Computed values

DFT-HSE06 predicts that Sc on Hf's site next to a vacancy of O in HfZrO4 [Pc] (polar orthorhombic phase, Hf and Zr in alternate (001) planes, charge +2, spin 1/2, on the O site with 2 Hf and 1 Zr at a mean 2.11 Å, about C1 symmetry, nucleus: Zr with 7 O at 2.09 to 2.22 Å, 2.17 Å from the atom with the most spin) (remark: the isotropic part is numerically unsure by about 3 MHz; the isotropic part lacks core polarization) has an isotropic ⁹¹Zr hyperfine coupling a of 12.1 MHz. PBEsol on HSE06 geometries predicts that a Ca_Zr-v_O pair in baddeleyite (zirconium oxide) (charge +1, spin 1/2, on the O site with 3 Zr at a mean 2.09 Å, about C1 symmetry, nucleus: Zr with 7 O at 2.03 to 2.27 Å, 2.15 Å from the atom with the most spin) (remark: this charge is never the stable one; the isotropic part is numerically unsure by about 3 MHz; the isotropic part lacks core polarization) has an isotropic ⁹¹Zr hyperfine coupling a of 6.99 MHz. DD-PBE0 on HSE06 geometries predicts that N on O's site next to N on O's site in ZrSiO4 [I41/amd] (charge +1, spin 1/2, about C1 symmetry, nucleus: Zr with 7 O at 2.10 to 2.29 Å and 1 N at 2.43 Å, 3.3 Å from the atom with the most spin) (remark: a lower, rearranged state exists; the isotropic part is numerically unsure by about 3 MHz; the isotropic part lacks core polarization) has an isotropic ⁹¹Zr hyperfine coupling a of -27.4 MHz.